Computed values

polar orthorhombic (Pca21) Hf0.5Zr0.5O2 with Y on 6.25% of the cation sites, Ce on 3.12% of the cation sites and compensating vacancies on 1.56% of the O sites, stress-free, one quasi-random Zr15Hf14Y2CeO63 cell, single domain, axis 1 the long one and 3 along the polarization as counted from fluorite / DFT-PBEsol (remark: not checked against measurements) / piezoelectric coefficient e33: -1.29 C m⁻² / piezoelectric coefficient e31: -1.10 C m⁻² / piezoelectric coefficient e32: -1.49 C m⁻² / piezoelectric coefficient e15: -0.13 C m⁻² / piezoelectric coefficient e24: 0.70 C m⁻²
L12 Al3Sc (Pm-3m), r2SCAN structure / LAK + Boltzmann transport with a constant mean free path (remark: not checked against measurements) / orbital magnetoresistance with the field perpendicular to the current (three-axis average, field × mean free path = 100 T nm): 0.44 % / orbital magnetoresistance with the field perpendicular to the current (three-axis average, field × mean free path = 1000 T nm): 19 % / orbital contribution to the longitudinal magnetoresistance at Bλ = 100 T nm, averaged over x, y and z: 0.29 % / orbital contribution to the longitudinal magnetoresistance at Bλ = 1000 T nm, averaged over x, y and z: 12 %
anion dissociation (HfClBr2⁻ → HfBr2⁻ + Cl, gas phase) / ωB97M-V//ωB97X-D3(BJ) (remark: not checked against measurements) / ΔE_diss(0 K): 5.07 eV
zinc-blende Si0.5Ge0.5, substitutional carbon impurity at the silicon site complexed with a silicon vacancy, atomically ordered alloy, net magnetization 1 μB/cell (q = -1), 0 μB/cell (q = -2) / HISS (remark: the spin is unsure; the same atoms are lower as another defect) / configuration coordinate displacement ΔQ for the -1/-2 transition: 3.92 amu^½ Å / peak atomic displacement for the -1/-2 charge-state pair: 0.31 Å
LaF3(0001), reaction La* + 3 F* + 3 SiI4(g) → La vacancy + LaI3(g) + 3 SiFI3(g) at a top La atom (originally bonded to 9 F), 1.33 nm² cell / HSE06-D3(BJ)//r2SCAN+rVV10 (remark: r2SCAN+rVV10 missed its lab check on which materials etch) / overall reaction energy per atom removed: 4.66 eV
an isolated pair of neutral In and Lu atoms, lowest electronic state found, relative to the separate atoms / scalar-relativistic Hartree-Fock (remark: not checked against measurements) / interatomic potential at 0.9 Å: 413.4 eV / interatomic potential at 1 Å: 260.3 eV / interatomic potential at 1.1 Å: 169.4 eV / interatomic potential at 1.2 Å: 112.8 eV / interatomic potential at 1.3 Å: 76.24 eV / interatomic potential at 1.4 Å: 52.17 eV
4H-SiC (P63mc), interstitial Ti, 4H polytype, charge +1, spin 3/2, about C3v symmetry, nucleus: C with 4 Si at 1.84 to 1.98 Å and 1 Ti at 2.12 Å, 2.12 Å from the atom with the most spin, mean of 3 alike / r2SCAN on HSE06 geometries / ∫(ρ↑ − ρ↓) dV over the atom's Voronoi cell: 0.139 electrons
WN (Pm-3m), Ag migration by the interstitial mechanism / DFT-r2SCAN / QTAIM charge of Ag in the ground-state configuration: 0.39 e / m_Ag, lowest-energy state: 0.0 μB / defect-induced volume change upon relaxation, lowest-energy state: 12.1 Å^3 / shortest Ag–N interatomic distance in the most stable configuration: 2.15 Å
Ge(100)-(2×1) surface made up of H–Ge–Ge–OH dimers with all OH groups on one side of the row, band of the Ge-H stretch of GeH bonded to three Ge (one mode per cell) at the reacting site before the step O-H* + Hf(NMe2)4 → O-Hf(NMe2)3* + HNMe2, 1.3 nm² supercell / r2SCAN+rVV10 / avg. bond length (stretching bonds): 1.539 Å / interatomic force constant along the bond axis, from the Cartesian Hessian: 15.2 eV/Å²
isolated slab with 8 metal-atom layers built from bulk ferroelectric Pca21 Hf0.5Zr0.5O2 in the (011) orientation, polar axis c, Hf and Zr in alternate planes, at -1.5% biaxial strain, with 1 × (OH⁻ added on the positive face and H⁺ added on the negative face) per 36 Å² cell / HSE06 on r2SCAN+rVV10 geometries (remark: this method missed its lab check; sensitive to the arrangement of H; the k-mesh can miss a band edge) / bulk-referenced IP on the positive side of the polarization: 8.05 eV / ionisation potential from the bulk valence band maximum at the negatively polarised face: 6.97 eV
180° domain wall on (010) in ferroelectric orthorhombic Pca2_1 HfO2 with Sc substituted for Hf at the wall, wall without tetragonal-mode reversal or polar-layer shift, moving with O kept inside its cation tetrahedron, one q = -1 defect per 53 Å² of wall, located at (0, 0, 0) in the non-polar parent cell / PBEsol on r2SCAN+rVV10 geometries (remark: not checked against measurements; uncorrected for its images' field, which can attract the wall) / energy barrier for the domain wall to step through the defect in the easier direction: 0.178 eV / Eb (wall step through the defect, harder direction): 0.274 eV / overall activation energy for the domain wall to cross the defect, easier direction: 0.403 eV / overall energy barrier for the domain wall to pass the defect, harder direction: 0.404 eV
amorphous form of InGaZnO4, O atom (bonded to 2 In and 1 Ga; 3.31 Å from the defect) at an O vacancy holding one H (charge +1; as H on metal; the missing O was bonded to 2 Ga and 1 Zn; nearest metals Ga at 1.8 Å, Zn at 2.0 Å, Ga at 2.8 Å, In at 2.9 Å and In at 3.4 Å) / HSE06 on r2SCAN geometries (remark: such values missed their lab check; a learned potential made the glass; includes a lasting rearrangement of the glass) / ¹⁷O quadrupole coupling constant (C_Q): 6.34 MHz